TiTa6Mo2 (C2/m); r²SCAN; shear modulus: 70.4 GPa; Young's modulus: 189 GPa; Poisson ratio: 0.34; density: 14.1 g/cm³; hydrostatic bulk modulus: 199 GPa; universal anisotropy index: 0.23
CuAsF₆ (copper(I) hexafluoroarsenate) (Fm3̄m, #225); r²SCAN; shear modulus: 14.4 GPa; Young's modulus: 39.9 GPa; Poisson ratio: 0.38; density: 3.56 g/cm³; hydrostatic bulk modulus: 57.1 GPa; universal anisotropy index: 1.6